Simulation summary

Within rVV10, Hf2RuSn2Zr4 (Amm2) is found to have a density of states N(E) averaged over approximately E_F ± 0.2 eV of 1.037 states/eV per atom.

Within DFT-PBEsol, magnesium antimonate (MgSb2O6) (P-31m) is found to have a c33 of 140.9 GPa, a c44 of 52.70 GPa, a ν_VRH of 0.277, a longitudinal wave velocity of the polycrystalline aggregate of 6.053 km/s, an isotropic aggregate V_S of 3.365 km/s and a Debye temperature from elastic constants of 490.8 K.

CuFe2Zr3 (P4/mmm) was studied in SevenNet-l3i5 (machine-learned potential), where its ΔH_f equals -0.20 eV/atom.

CaCu4SbAs (Cmmm) (at 3 GPa) was studied in PBEsol+SOC, where its density of states N(E) averaged over approximately E_F ± 0.4 eV equals 0.249 states/eV per atom.

Within DFT-PBEsol, AsMg2N3 (Cmc2_1) is found to have a computed band gap of 2.58 eV.

Br6Cu2Te (R-3) was studied in rev-vdW-DF2, where its ΔH_f equals -0.54 eV/atom.

Within GW (G0W0 from r2SCAN), ordered Mg0.5Zn0.5GaAlO4 (Imm2) (-1% biaxial strain in the (001) plane) is found to have a lowest photon energy hν with α ≥ 10 μm⁻¹ of 6.934 eV, a reflectivity R(λ = 589 nm) of 6.961 %, a n(589 nm) of 1.717, a k at 589 nm of 0.000, a n(193 nm) of 1.990 and a k at 193 nm of 0.079.

MnPd (P4/mmm) (at 6 GPa) was studied in rVV10 (remark: not the ground state; doubtful: the average over energy may be far from the value at the Fermi level itself, and can even change the other way), where its density of states N(E) averaged over approximately E_F ± 0.2 eV equals 0.542 states/eV per atom.